| Formula | Symmetry | System | Functional | Remark | Result |
|---|---|---|---|---|---|
| dissociation of adsorbed SiH3Cl into adsorbed SiH3 and adsorbed Cl on Ni-terminated δ-Ni2Si(100), axes ordered b < a < c, at a CO precoverage of 5.7 nm⁻² | - | slab cell with a surface area of 1.05 nm² | harmonic transition-state theory on RPBE//rev-vdW-DF2 | the barrier may be too high, as the path starts above the reactants' lowest state; the layer rearranges into a higher form than its reference, and a lower one may exist; no saddle was found on the path | log10 of the reactive sticking probability at 300 °C, assuming no blocking by the layer -10.6 |
| SiF on Si-terminated tetragonal WSi2(112) at an initial Si adatom coverage of 16.9 × 10¹⁴ cm⁻² | - | slab cell with a surface area of 1.24 nm² | RPBE//rev-vdW-DF2 | the same calculation in rev-vdW-DF2 missed its lab check on clean surfaces; the surface itself rearranges; the layer rearranges into a lower form than its reference | energy of formation from HF(g), SiH4(g) and H2(g) -1.50 eV; adsorption energy relative to that on the clean surface (positive = destabilized) -0.64 eV |
| amorphous InGaZnO_x (In/Ga/Zn molar ratio 1/4/1) | - | O atom (neighbours Ga at 1.84 Å (which has 4 O), Ga at 1.87 Å (4 O), Ga at 2.13 Å (6 O)), melt-quench model no. 8, without defects, 1 eV smearing, energy calibration from the experimental ZnO peak position | r²SCAN with half a core hole | such values missed their lab check; a learned potential made the glass | O K-edge absorption threshold (taken at a cross-section of 0.25 Mb) 532.49 eV; O K-edge XAS centroid (528–548 eV) 539.11 eV; O K-edge NEXAFS peak position (1st of 5) 534.4 eV; O K-edge absorption peak energy (2nd of 5 peaks) 536.8 eV; O K-edge photoabsorption peak location (no. 3 of 5) 540.0 eV; O K-edge XAS peak position (4th of 5 peaks) 541.6 eV |
| HfZrO4 | Pc | N on O's site next to Ta on Hf's site, polar orthorhombic phase, Hf and Zr in alternate (001) planes, charge -1, spin 1/2, on the O site with 2 Hf and 2 Zr at a mean 2.19 Å, about C1 symmetry, nucleus: Zr with 7 O at 2.04 to 2.25 Å, 3.46 Å from the atom with the most spin | r²SCAN on HSE06 geometries | - | site spin magnetisation (Voronoi-cell integration) 0.018 electrons |
| interstitial H in amorphous In-W-O with an In/W atomic ratio of 5/1 | - | sample mean | HISS + transition-state theory with r²SCAN prefactors | a learned potential made the glass; the activation energy is too high, to judge by measurements on In-Ga-Zn oxides | activation energy of the defect diffusion coefficient, charge +1, 100–400 °C 1.41 eV |
| α-In2Se3-type Ga2Se2Te QL, atomic order Se-Ga-Se-Ga-Te (bottom first) | - | reversed form, fourfold metal above, in the cell of the polar form with fourfold metal below | GGA-PBEsol | not checked against measurements; the gap closes away from the polar form, so it's sensitive to the k-mesh | energy difference ΔE with respect to the polar phase 28.30 meV per 5-atom cell |
| wurtzite GaN alloyed with Lu at 33.3% of the cation sites | - | (0001) film with εxx = εyy = -2% in the film plane, one Ga32Lu16N48 SQS supercell, all dipoles reversed together via the layered hexagonal structure | r²SCAN | not checked against measurements | ferroelectric switching barrier 434.6 meV per formula unit; ΔE between final and initial polarization states, E_final − E_initial, with dopants kept on their original sites 2.2 meV per formula unit; Ps = ΔP/2 along the c axis 121.1 μC cm⁻² |
| gaseous Co(iPr-amd) | - | name: (N,N'-diisopropylacetamidinato)cobalt | G0W0@ωB97X-D3(BJ)//ωB97X-D3(BJ) | not checked against measurements | IE of occupied level 19, numbered from the top with degenerate levels merged 12.5 eV; IE of occupied level 20, numbered from the top with degenerate levels merged 13.4 eV; IE of occupied level 21, numbered from the top with degenerate levels merged 13.6 eV; IE of occupied level 22, numbered from the top with degenerate levels merged 14.0 eV; IE of occupied level 23, numbered from the top with degenerate levels merged 14.4 eV; IE of occupied level 24, numbered from the top with degenerate levels merged 15.0 eV |
| reactant adduct in the vapor-phase ligand-exchange step PtCl2(CO)2 + Al(C2H5)3 → Pt(C2H5)Cl(CO)2 + Al(C2H5)2Cl | - | spin-zero state | ωB97X-D3(BJ) | - | Pt–Cl distance (bond broken in the reaction) 2.30 Å; Mayer bond order of the Pt–Cl bond broken in the reaction 0.65; Al–C distance (bond broken in the reaction) 1.97 Å; Mayer bond order of the Al–C bond broken in the reaction 1.02; Pt–C separation for the bond created by the reaction 3.69 Å; Pt-C Mayer bond order (bond formed by the reaction) 0.00 |
| reaction AlCl3* → AlCl2* + Cl* on Al-terminated RuAl(100) precovered with 11.2 CO per nm² | - | slab cell with a surface area of 1.07 nm² | harmonic transition-state theory on r²SCAN+rVV10//rev-vdW-DF2 | the same calculation in rev-vdW-DF2 missed its lab check on clean surfaces' barriers; it may split as it lands; the saddle has no imaginary mode on a rigid slab; the layer rearranges into a higher form than its reference, and a lower one may exist; may be too fast, as any rise to the separated fragments isn't counted | log₁₀ of the forward rate constant kf (s⁻¹) at 200 °C -2.1; log₁₀ of the forward rate constant kf (s⁻¹) at 300 °C 0.0; log₁₀ of the forward rate constant kf (s⁻¹) at 400 °C 1.5 |
| Ga_Al centre near the interface of Al2O3-capped GaN(0001) | - | 3.1 Å into the amorphous Al2O3 from interface 2, the N face, (000-1), of GaN against Al2O3, at a site bonded to 4 O, Fermi level at the VBM of GaN, against α-Ga and fcc Al | HSE | one site in one model; a hybrid's energy for a metal is a doubtful reference; not checked against measurements | defect formation energy in charge state 0 3.17 eV |
| free monolayer of h-BN | - | one impact of a neutral 5 eV Cl atom, incident along the normal, aimed at a point 0.1 Å from the highest B atom, on a line that passes 0.10 Å from B at the top and 1.38 Å from N at the top, slab at 0 K, depths below the host's highest atom, negative above it | r²SCAN molecular dynamics | one trajectory, not a mean | kinetic energy of the substrate at t = 118.5 fs 2.07 eV; kinetic energy of the substrate at t = 160.4 fs 2.42 eV; kinetic energy of the substrate at t = 202.4 fs 2.73 eV |